Calculated properties

crystal & space group & system & theory & remark & result \\
\hline
Cs2ZnI3Cl & Immm & - & DFT (r2SCAN) & - & heat of formation -1.51 eV per atom \\
barium ruthenium carbide (BaRu2C2) & I4/mmm & - & hybrid DFT (HSE06) & - & lowest optical-branch frequency at the BZ center (negative for an imaginary mode) 70.32 cm-1 \\
rubidium mercury fluoride (RbHgF) & P4/nmm & - & DFT (r2SCAN) & doubtful & directionally averaged hole effective mass (harmonic mean) 0.957 m_0 \\
Fe-Cd compound Fe3Cd & Cmmm & - & WC & doubtful: a reported test of magnetic order or of stability may not show what is said of it & magnetic moment 1.87 Bohr magnetons per atom \\
HfTiS2Se2 & P-3m1 & at 6 GPa & r2SCAN+D3(BJ) & - & lowest optical-branch frequency at the BZ center (negative for an imaginary mode) 44.06 cm-1 \\
indium gallium antimonide (InGa6Sb7) & R3m & - & PET-OMAD-S (machine-learned potential) & - & V/N 29.4 Å^3/atom \\
SnS2 & R-3m & +3% uniaxial strain along [1-100] & r2SCAN+D3(BJ) & - & lowest optical-branch frequency at the BZ center (negative for an imaginary mode) 22.87 cm-1 \\
vanadium cobalt silicide (VCoSi) & F-43m & biaxially strained by +0.8% in the (001) plane & DFT (PBEsol) & without LO-TO splitting & highest-frequency Γ mode without LO–TO splitting 373 cm-1 \\
rubidium potassium mercury telluride (RbKHgTe) & I-4m2 & - & DFT (r2SCAN) & - & calculated E_g 2.27 eV \\
Sr-Pb-Bi compound SrPb2Bi & P4/mmm & - & DFT (r2SCAN) & - & V/N 31.8 Å^3/atom \\
OsRbCsO2F4 & Cm & - & DFT (r2SCAN) & - & mean bond length at the Rb site for 12-fold coordination 3.118 Å; mean bond length at the Cs site for 12-fold coordination 3.125 Å \\
MoSTe & Cm & -3% [010] uniaxial strain & PET-OMat-S+D3(BJ) (machine-learned potential) & - & strain-induced change in total energy 9.264 meV atom⁻¹; uniaxial stress (tension positive) -4.895 GPa \\
barium copper arsenide (BaCu2As2) & P4/nmm & - & DFT (r2SCAN) & - & density of states within about 0.2 eV of the Fermi energy 0.387 states/eV per atom \\
Cd3ZnSeTe3 & Pmm2 & - & DFT-LDA & - & directionally averaged hole effective mass (harmonic mean) 0.135 m_0; shear modulus (VRH average) 17.26 GPa; isotropic Young's modulus in the Voigt–Reuss–Hill (VRH) scheme 46.45 GPa; Hill-averaged Poisson ratio 0.345; polycrystalline longitudinal sound velocity 3.516 km/s \\
BeO & P63/m & - & MS-B86bl & - & structural energy difference relative to the P42/mnm form 38.77 meV atom⁻¹ \\
sodium thorium gold selenide (Na2ThAu2Se4) & C2/m & - & r2SCAN+SOC & doubtful: it includes the strain energy of another functional's geometry & heat of formation -1.10 eV per atom \\
indium selenide (In2Se) & P-3m1 & - & hybrid DFT (HSE06) & - & lowest optical-branch frequency at the BZ center (negative for an imaginary mode) 77.53 cm-1 \\
lanthanum nickel indium boride (LaNi2In2B) & P4/mmm & - & hybrid DFT (HSE06) & - & density of states within about 0.2 eV of the Fermi energy 0.508 states/eV per atom \\
Ca-Ti-Zn-Ga compound CaTiZnGa & F-43m & - & DFT-LDA & - & density of states within about 0.2 eV of the Fermi energy 0.998 states/eV per atom; average band velocity magnitude at E_F 2.185 10⁵ m/s; largest on-site spin moment 0.000 μB; degree of spin polarisation around E_F 14.00 % \\
AlSiCN & P3m1 & -2.4% biaxial strain in the (0001) plane & DFT-LDA & - & strain-induced change in total energy 21.23 meV atom⁻¹; average of the two in-plane principal stresses (tension taken as positive) -14.48 GPa \\
mercury zinc sulfide (HgZn4S5) & I-4m2 & - & SCAN+rVV10 & - & heat of formation -0.81 eV per atom \\
CuHg2GaS4 & I-42m & - & HSEsol & - & directionally averaged hole effective mass (harmonic mean) 0.272 m_0 \\
barium strontium bismuth oxide (Ba2Sr2Bi2O) & I4/mmm & - & DFT (PBEsol) & - & heat of formation -1.44 eV per atom \\
NiSe6IBr & P1 & - & DFT-LDA & - & NiSe6Br2–NiSe6I2 mixing energy (P-1 endmembers as reference) 1.989 meV atom⁻¹ \\